DFT results

## gas-phase dissociation iPrOH⁺ → (CH3)2COH⁺ + H, parent molecule: isopropanol
ωB97M-V//ωB97X-D3(BJ) results
remark: not checked against measurements
dissociation energy at 0 K: 0.15 eV

## bond cleavage in gaseous GeCl$_{3}$(NC$_{4}$H$_{8}$)⁻ yielding GeCl$_{2}$(NC$_{4}$H$_{8}$)⁻ and a neutral Cl atom, ligand: pyrrolidino
ωB97M-V//ωB97X-D3(BJ) results
remark: not checked against measurements
dissociation energy at 0 K: 2.12 eV

## the gas-phase dissociation ClO2F⁺ (in loosely held pieces) → ClOF + O⁺
ωB97M-V//ωB97X-D3(BJ) results
remark: not checked against measurements
dissociation energy at 0 K: 4.27 eV

## loss of F⁻ from gaseous TiF(NH$_{2}$)⁻ to give Ti(NH$_{2}$)
ωB97M-V//ωB97X-D3(BJ) results
remark: not checked against measurements
dissociation energy at 0 K: 3.84 eV

## gas-phase dissociation Fe(dmbd)⁺ → Fe⁺ + dmbd, dmbd: 2,3-dimethylbutadiene
ωB97M-V//ωB97X-D3(BJ) results
remark: not checked against measurements; a ground state's spin is unsure
dissociation energy at 0 K: 2.81 eV

## gas-phase dissociation Si(NMe2)2(OiPr)⁺ → Si(NMe2)2 + OiPr⁺ (rearranged)
ωB97M-V//ωB97X-D3(BJ) results
remark: not checked against measurements
dissociation energy at 0 K: 3.36 eV

## NiPr$_{2}$ elimination from gaseous HfCl$_{3}$(NiPr$_{2}$)⁺ yielding HfCl$_{3}$⁺
ωB97M-V//ωB97X-D3(BJ) results
remark: not checked against measurements
dissociation energy at 0 K: 3.88 eV

## gas-phase dissociation GeMe2F2⁻ → GeMe2F⁻ + F
ωB97M-V//ωB97X-D3(BJ) results
remark: not checked against measurements; the ion is at best metastable; a dipole-bound anion wouldn't show in this basis
dissociation energy at 0 K: 3.72 eV

## bond cleavage in gaseous HfFCl$_{2}$⁻ yielding HfFCl⁻ and a neutral Cl atom
ωB97M-V//ωB97X-D3(BJ) results
remark: not checked against measurements
dissociation energy at 0 K: 5.32 eV

## gas-phase dissociation GaH2(OtBu)⁺ → GaH(OtBu) + H⁺
ωB97M-V//ωB97X-D3(BJ) results
remark: not checked against measurements
dissociation energy at 0 K: 7.83 eV

## dissociation of gaseous MgCl(NCO)⁻ into MgCl and NCO⁻
ωB97M-V//ωB97X-D3(BJ) results
remark: not checked against measurements
dissociation energy at 0 K: 2.31 eV

## gas-phase dissociation SiMe(OEt)2⁻ → Si(OEt)2 + CH3⁻
ωB97M-V//ωB97X-D3(BJ) results
remark: not checked against measurements
dissociation energy at 0 K: 2.79 eV

## gas-phase dissociation iBu⁺ (rearranged) → iPr + CH2⁺, parent molecule: isobutyl radical
ωB97M-V//ωB97X-D3(BJ) results
remark: not checked against measurements
dissociation energy at 0 K: 8.02 eV

## the gas-phase dissociation Pt(CO)2(PH3)⁺ → Pt(CO)(PH3) + CO⁺
ωB97M-V//ωB97X-D3(BJ) results
remark: not checked against measurements
dissociation energy at 0 K: 7.55 eV

## the gas-phase dissociation SnCl(NH2)2⁺ → Sn(NH2)2 + Cl⁺
ωB97M-V//ωB97X-D3(BJ) results
remark: not checked against measurements
dissociation energy at 0 K: 7.78 eV

## gas-phase dissociation FeCp(NH2)⁻ → Fe(NH2) + Cp⁻
ωB97M-V//ωB97X-D3(BJ) results
remark: not checked against measurements; a ground state's spin is unsure
dissociation energy at 0 K: 2.62 eV

## loss of Cl⁻ from gaseous TiCl$_{3}$(O$_{2}$CH)⁻ to give TiCl$_{2}$(O$_{2}$CH)
ωB97M-V//ωB97X-D3(BJ) results
remark: not checked against measurements
dissociation energy at 0 K: 2.50 eV

## the gas-phase dissociation RuF3(NH2)⁺ → RuF3⁺ + NH2
ωB97M-V//ωB97X-D3(BJ) results
remark: not checked against measurements; a ground state's spin is unsure
dissociation energy at 0 K: 3.35 eV

## loss of I⁻ from gaseous VI$_{2}$⁻ to give VI
ωB97M-V//ωB97X-D3(BJ) results
remark: not checked against measurements
dissociation energy at 0 K: 2.35 eV

## gas-phase dissociation Ta(CH2Ph)Cl4⁺ → Ta(CH2Ph)Cl3 + Cl⁺
ωB97M-V//ωB97X-D3(BJ) results
remark: not checked against measurements
dissociation energy at 0 K: 8.46 eV

## dissociation of gas-phase Ge(OH)⁻ into Ge and OH⁻
ωB97M-V//ωB97X-D3(BJ) results
remark: not checked against measurements; an atom's spin-orbit lowering may be too small
dissociation energy at 0 K: 3.03 eV

## the gas-phase dissociation Si(CH2Ph)Cl3⁺ → Si(CH2Ph)Cl2⁺ (rearranged) + Cl
ωB97M-V//ωB97X-D3(BJ) results
remark: not checked against measurements
dissociation energy at 0 K: 2.88 eV

## the gas-phase dissociation AlF3(NHMe2)⁻ (in loosely held pieces) → AlF2(NHMe2)⁻ (as loosely held pieces) + F
ωB97M-V//ωB97X-D3(BJ) results
remark: not checked against measurements; the ion is at best metastable; a dipole-bound anion wouldn't show in this basis
dissociation energy at 0 K: 5.35 eV

## gas-phase dissociation ZnMe(OSiH3)⁻ → ZnMe⁻ + SiH3O
ωB97M-V//ωB97X-D3(BJ) results
remark: not checked against measurements
dissociation energy at 0 K: 3.93 eV

## dissociation of gaseous InH$_{2}$(NiPr$_{2}$)⁻ into InH$_{2}$ and NiPr$_{2}$⁻
ωB97M-V//ωB97X-D3(BJ) results
remark: not checked against measurements
dissociation energy at 0 K: 2.38 eV

## gas-phase cleavage of Rh(CO)$_{3}$(NO)⁺ into Rh(CO)$_{3}$ and NO with charge retention on NO
ωB97M-V//ωB97X-D3(BJ) results
remark: not checked against measurements; far from the other functionals
dissociation energy at 0 K: 3.22 eV

## the gas-phase dissociation Zr(OMe)4(CO)⁺ → Zr(OMe)3(CO)⁺ + OCH3
ωB97M-V//ωB97X-D3(BJ) results
remark: not checked against measurements
dissociation energy at 0 K: 1.25 eV

## gas-phase dissociation Ni(dmap)⁻ → Ni⁻ + dmap, dmap: 1-dimethylamino-2-propoxo
ωB97M-V//ωB97X-D3(BJ) results
remark: not checked against measurements; the double hybrid and the other functionals disagree; a ground state's spin is unsure
dissociation energy at 0 K: 2.94 eV

## gas-phase dissociation ZnEt(NEt2)⁺ → Zn(NEt2) + C2H5⁺
ωB97M-V//ωB97X-D3(BJ) results
remark: not checked against measurements
dissociation energy at 0 K: 3.91 eV

## gas-phase dissociation BH(OiPr)⁻ → B(OiPr) + H⁻
ωB97M-V//ωB97X-D3(BJ) results
remark: not checked against measurements
dissociation energy at 0 K: 1.63 eV

## the gas-phase dissociation RhO⁻ → Rh⁻ + O
ωB97M-V//ωB97X-D3(BJ) results
remark: not checked against measurements; unsure, as CCSD(T) disagrees; may be wrong, to judge by measurements; an atom's spin-orbit lowering may be too small
dissociation energy at 0 K: 4.24 eV

## gas-phase reaction InCl$_{3}$(AsH$_{3}$)⁻ (weakly bound complex) → InCl$_{3}$⁻ + AsH$_{3}$
ωB97M-V//ωB97X-D3(BJ) results
remark: not checked against measurements
dissociation energy at 0 K: 0.15 eV